First-principles data

crystal; system; method; remark; result
a-InGaZnO (In:Ga:Zn = 1:1:4); "O atom (bonded to 4 Zn; 2.66 Å from the defect) at an O vacancy holding one H (charge -1; as H on metal; the missing O was bonded to 1 In and 2 Zn; nearest metals Zn at 1.6 Å, Zn at 1.8 Å, In at 1.8 Å, In at 2.8 Å and Zn at 2.8 Å)"; DFT-r2SCAN; "such values missed their lab check; a learned potential made the glass; metals trap two of the electrons, and in HSE06 such forms are almost never as stable as charge +1"; "quadrupole coupling C_Q of ¹⁷O 1.97 MHz; field-gradient asymmetry η 0.22"
a-InGaZnO (In:Ga:Zn = 3:2:1); "O atom (bonded to 2 Ga and 1 Zn; 2.54 Å from the defect) at interstitial H (charge -1; as H on metal; nearest metals Ga at 1.7 Å, Ga at 1.9 Å, Ga at 2.8 Å, Ga at 2.9 Å and In at 3.3 Å)"; DFT-r2SCAN; "such values missed their lab check; a learned potential made the glass; usually not the lowest form at this charge"; "quadrupole coupling C_Q of ¹⁷O 6.24 MHz; field-gradient asymmetry η 0.27"
amorphous Ga-Zn oxide (Ga:Zn = 2:1); "O atom (bonded to 1 Ga and 3 Zn; 3.86 Å from the defect) at an O vacancy (charge +2; the missing O was bonded to 3 Ga; nearest metals Ga at 2.5 Å, Ga at 3.3 Å, Zn at 3.3 Å, Zn at 3.4 Å and Ga at 3.5 Å)"; DFT-r2SCAN; "such values missed their lab check; a learned potential made the glass; includes a lasting rearrangement of the glass; the sign means little, as η is near 1"; "quadrupole coupling C_Q of ¹⁷O 0.66 MHz; field-gradient asymmetry η 1"
amorphous In-Zn-O with In:Zn = 5:1; "O atom (neighbours In at 2.08 Å (which has 5 O), In at 2.12 Å (5 O), In at 2.15 Å (6 O); 3.88 Å from the defect) at an O vacancy (charge 0; the missing O was bonded to 3 In; nearest metals In at 1.6 Å, In at 1.7 Å, In at 2.0 Å and In at 3.8 Å)"; LAK on r2SCAN geometries; "such values missed their lab check; a learned potential made the glass; the sign means little, as η is near 1"; "quadrupole coupling C_Q of ¹⁷O -2.40 MHz; field-gradient asymmetry η 0.75"
a-InGaZnO (In:Ga:Zn = 1:4:1); O atom (bonded to 2 Ga and 1 Zn at 1.84 to 1.97 Å), quenched structure 8, no defects; DFT-r2SCAN; "such values missed their lab check; a learned potential made the glass; the sign means little, as η is near 1"; "quadrupole coupling C_Q of ¹⁷O -4.77 MHz; field-gradient asymmetry η 0.99"
amorphous Ga-Zn-O with Ga:Zn = 1:2; O atom (bonded to 4 Zn at 1.94 to 2.03 Å), quenched structure 5, no defects; DFT-r2SCAN; "such values missed their lab check; a learned potential made the glass"; "quadrupole coupling C_Q of ¹⁷O 1.33 MHz; field-gradient asymmetry η 0.51"
a-InGaZnO (In:Ga:Zn = 1:1:2); "O atom (bonded to 3 In and 1 Zn; 3.77 Å from the defect) at interstitial H (charge +1; as a hydroxyl; nearest metals Ga at 2.5 Å, Zn at 2.6 Å, Ga at 2.7 Å, In at 2.7 Å and In at 2.8 Å)"; LAK on r2SCAN geometries; "such values missed their lab check; a learned potential made the glass; includes a lasting rearrangement of the glass"; quadrupole coupling C_Q of ¹⁷O -2.06 MHz
amorphous Ga-Zn-O with Ga:Zn = 5:1; "O atom (bonded to 3 Ga; 2.50 Å from the defect) at an O vacancy (charge +2; the missing O was bonded to 3 Ga; nearest metals Ga at 1.8 Å, Ga at 2.0 Å, Ga at 2.4 Å, Ga at 3.2 Å and Ga at 3.2 Å)"; LAK on r2SCAN geometries; "such values missed their lab check; a learned potential made the glass"; quadrupole coupling C_Q of ¹⁷O 6.24 MHz
a-InGaZnO (In:Ga:Zn = 4:1:1); "O atom (bonded to 4 In; to 3 In without the defect; 3.32 Å from the defect) at an O vacancy holding one H (charge -1; as H on metal; the missing O was bonded to 4 In; nearest metals In at 1.6 Å, In at 2.0 Å, In at 2.3 Å, In at 2.7 Å and In at 3.8 Å)"; HSE06 on r2SCAN geometries; "such values missed their lab check; a learned potential made the glass; it may ionize in a larger cell; metals trap two of the electrons, and in HSE06 such forms are almost never as stable as charge +1"; quadrupole coupling C_Q of ¹⁷O 2.70 MHz
a-InGaZnO (In:Ga:Zn = 1:3:2); "O atom (bonded to 2 Ga and 1 Zn; 3.81 Å from the defect) at interstitial H (charge -1; as a hydroxyl; nearest metals Zn at 2.6 Å, Zn at 2.7 Å, Ga at 2.7 Å, In at 2.8 Å and Ga at 2.9 Å)"; DFT-r2SCAN; "such values missed their lab check; a learned potential made the glass; metals trap two of the electrons, and in HSE06 such forms are almost never as stable as charge +1; the sign means little, as η is near 1"; "quadrupole coupling C_Q of ¹⁷O 5.28 MHz; field-gradient asymmetry η 0.97"
a-InGaZnO (In:Ga:Zn = 1:3:6); "O atom (bonded to 1 In and 3 Zn; 2.88 Å from the defect) at an O vacancy (charge +2; the missing O was bonded to 1 Ga and 3 Zn; nearest metals Ga at 2.0 Å, Zn at 2.1 Å, Zn at 2.7 Å, Zn at 2.8 Å and Ga at 3.4 Å)"; DFT-r2SCAN; "such values missed their lab check; a learned potential made the glass"; "quadrupole coupling C_Q of ¹⁷O -1.23 MHz; field-gradient asymmetry η 0.73"
a-InGaZnO (In:Ga:Zn = 3:1:1); O atom (bonded to 3 In and 1 Zn at 2.01 to 2.21 Å), quenched structure 5, no defects; DFT-r2SCAN; "such values missed their lab check; a learned potential made the glass"; "quadrupole coupling C_Q of ¹⁷O -1.66 MHz; field-gradient asymmetry η 0.50"
amorphous In-Zn-O with In:Zn = 1:5; "O atom (bonded to 1 In and 3 Zn; 3.76 Å from the defect) at interstitial H (charge -1; as a hydroxyl; nearest metals Zn at 2.4 Å, Zn at 2.4 Å, Zn at 2.5 Å, Zn at 2.6 Å and Zn at 2.6 Å)"; LAK on r2SCAN geometries; "such values missed their lab check; a learned potential made the glass; it may ionize in a larger cell; metals trap two of the electrons, and in HSE06 such forms are almost never as stable as charge +1; includes a lasting rearrangement of the glass"; quadrupole coupling C_Q of ¹⁷O -2.80 MHz
amorphous In-Ga oxide (In:Ga = 2:1); "O atom (bonded to 2 In and 1 Ga; 3.70 Å from the defect) at interstitial H (charge +1; as a hydroxyl; nearest metals Ga at 2.4 Å, In at 2.6 Å, Ga at 2.7 Å, In at 2.7 Å and Ga at 2.8 Å)"; HSE06 on r2SCAN geometries; "such values missed their lab check; a learned potential made the glass"; quadrupole coupling C_Q of ¹⁷O 6.20 MHz
a-InGaZnO (In:Ga:Zn = 2:1:2); "O atom (bonded to 2 In and 1 Zn; 3.13 Å from the defect) at an O vacancy (charge 0; the missing O was bonded to 3 In and 1 Zn; nearest metals In at 1.7 Å, Zn at 1.8 Å, In at 2.1 Å, In at 2.6 Å and Zn at 3.5 Å)"; HSE06 on r2SCAN geometries; "such values missed their lab check; a learned potential made the glass"; quadrupole coupling C_Q of ¹⁷O 3.37 MHz
amorphous In-Ga-O with In:Ga = 1:5; "O atom (bonded to 3 Ga; 2.55 Å from the defect) at interstitial H (charge -1; as H on metal; nearest metals Ga at 1.6 Å, Ga at 1.7 Å, Ga at 2.7 Å, Ga at 3.1 Å and Ga at 3.1 Å)"; HSE06 on r2SCAN geometries; "such values missed their lab check; a learned potential made the glass; usually not the lowest form at this charge"; quadrupole coupling C_Q of ¹⁷O 6.02 MHz
amorphous In-Zn-O with In:Zn = 1:1; O atom (bonded to 1 In and 3 Zn at 2.02 to 2.23 Å), quenched structure 6, no defects; DFT-r2SCAN; "such values missed their lab check; a learned potential made the glass"; "quadrupole coupling C_Q of ¹⁷O 3.17 MHz; field-gradient asymmetry η 0.76"
a-InGaZnO (In:Ga:Zn = 10:1:1); "O atom (bonded to 3 In; to 4 In without the defect; 3.29 Å from the defect) at an O vacancy (charge +2; the missing O was bonded to 2 In and 1 Zn; nearest metals In at 2.4 Å, Zn at 2.5 Å, In at 2.6 Å, In at 3.3 Å and In at 3.6 Å)"; HSE06 on r2SCAN geometries; "such values missed their lab check; a learned potential made the glass; the structure isn't a minimum in HSE06; includes a lasting rearrangement of the glass"; quadrupole coupling C_Q of ¹⁷O 5.72 MHz
amorphous In-Ga-O with In:Ga = 1:1; "O atom (neighbours Ga at 1.88 Å (which has 5 O), Ga at 1.92 Å (3 O), In at 2.08 Å (5 O); 3.23 Å from the defect) at an O vacancy with one H 3.2 Å away (charge -1; as H on metal; the missing O was bonded to 1 In and 2 Ga; the metals nearest to the vacant site are In at 1.7 Å, Ga at 1.7 Å, Ga at 2.2 Å, Ga at 2.6 Å and Ga at 3.5 Å)"; LAK on r2SCAN geometries; "such values missed their lab check; a learned potential made the glass; metals trap two of the electrons, and in HSE06 such forms are almost never as stable as charge +1; includes a lasting rearrangement of the glass"; "quadrupole coupling C_Q of ¹⁷O 4.28 MHz; field-gradient asymmetry η 0.45"
amorphous Ga₂O₃ (a-Ga₂O₃); "O atom (bonded to 3 Ga; 2.76 Å from the defect) at an O vacancy (charge +2; the missing O was bonded to 3 Ga; nearest metals Ga at 1.7 Å, Ga at 2.0 Å, Ga at 2.8 Å, Ga at 3.3 Å and Ga at 3.3 Å)"; DFT-r2SCAN; "such values missed their lab check; a learned potential made the glass; includes a lasting rearrangement of the glass"; "quadrupole coupling C_Q of ¹⁷O 4.01 MHz; field-gradient asymmetry η 0.56"
amorphous In-Zn oxide (In:Zn = 1:3); "O atom (neighbours Zn at 1.87 Å (which has 4 O), Zn at 1.88 Å (4 O), Zn at 1.93 Å (4 O); 2.94 Å from the defect) at an O vacancy (charge 0; the missing O was bonded to 2 In and 1 Zn; nearest metals In at 2.0 Å, In at 2.1 Å, Zn at 2.6 Å, Zn at 2.8 Å and Zn at 3.4 Å)"; LAK on r2SCAN geometries; "such values missed their lab check; a learned potential made the glass; it may ionize in a larger cell"; "quadrupole coupling C_Q of ¹⁷O 3.27 MHz; field-gradient asymmetry η 0.81"
amorphous Ga-Zn oxide (Ga:Zn = 1:5); O atom (bonded to 4 Zn at 1.98 to 2.05 Å), defect-free, quenched sample 6; DFT-r2SCAN; "such values missed their lab check; a learned potential made the glass"; "quadrupole coupling C_Q of ¹⁷O 1.81 MHz; field-gradient asymmetry η 0.89"
a-InGaZnO (In:Ga:Zn = 3:1:2); "O atom (bonded to 1 In, 1 Ga and 2 Zn; 3.29 Å from the defect) at an O vacancy with one H 4.0 Å away (charge -1; as H on metal; the missing O was bonded to 2 In and 2 Zn; the metals nearest to the vacant site are In at 1.3 Å, In at 1.7 Å, In at 2.8 Å, Zn at 3.8 Å and Ga at 3.8 Å)"; DFT-r2SCAN; "such values missed their lab check; a learned potential made the glass; metals trap two of the electrons, and in HSE06 such forms are almost never as stable as charge +1"; "quadrupole coupling C_Q of ¹⁷O 2.76 MHz; field-gradient asymmetry η 0.76"
amorphous InGaZnO4 (cooled at 3 K/ps); O atom (bonded to 1 In, 1 Ga and 1 Zn at 1.81 to 2.03 Å), defect-free, quenched sample 6; DFT-r2SCAN; "such values missed their lab check; a learned potential made the glass"; "quadrupole coupling C_Q of ¹⁷O 4.89 MHz; field-gradient asymmetry η 0.61"